First-principles data

r2SCAN predicts that hydrogen interstitial (H_i) in a-In-Sn-Zn-O with In:Sn:Zn = 1:1:1 (150-atom sample no. 6) (remark: a learned potential made the glass; the activation energy is too high, to judge by measurements on In-Ga-Zn oxides) has a long-range migration enthalpy Em from the ground-state site, q = +1 of 1.36 eV.
DD-PBE0 predicts that hydrogen interstitial defect in a-Ga-Zn-O, Ga/Zn = 1/5 (150-atom sample no. 2) (remark: a learned potential made the glass; the activation energy is too high, to judge by measurements) has a long-range migration enthalpy Em from the ground-state site, q = +1 of 1.74 eV.
DD-PBE0 predicts that an O vacancy in amorphous In-Ga-Zn oxide (In:Ga:Zn = 4:1:1) (174-atom sample no. 5) (remark: a learned potential made the glass; not checked against measurements; a lower path may be missing) has a long-range migration enthalpy Em from the ground-state site, q = +2 of 1.47 eV.
r2SCAN predicts that an extra H atom placed interstitially in amorphous In-Ga-Sn-Zn oxide with In:Ga:Sn:Zn = 2:1:1:2 (145-atom sample no. 2) (remark: a learned potential made the glass; the activation energy is too high, to judge by measurements on In-Ga-Zn oxides) has a long-range migration enthalpy Em from the ground-state site, q = +1 of 1.31 eV.
r2SCAN gives interstitial H in amorphous In-Al-Zn oxide (In:Al:Zn = 3:1:2) (154-atom sample no. 5) (remark: a learned potential made the glass; the activation energy is too high, to judge by measurements on In-Ga-Zn oxides) a long-range migration enthalpy Em from the ground-state site, q = +1 of 1.28 eV.